Computed values

With r2SCAN+rVV10, we obtain for the etch step *RuO3 + *F → RuO3F(g) (the Ru is an adatom, and takes F from the terrace) on Ru(0001) with 1.0×10¹⁴ F/cm² on its terrace (surface unit cell of 1.01 nm²) (remark: not checked against measurements; a structure isn't fully relaxed) a reaction energy (to the adsorbed product in its lowest form found) of 0.33 eV.

Calculations on CH2C(C)O* + O* → CHC(C)O* + OH* on Mo(111) with r2SCAN+rVV10//rev-vdW-DF2 (remark: not checked against measurements) yield a reaction energy (each species adsorbed separately) of 0.44 eV.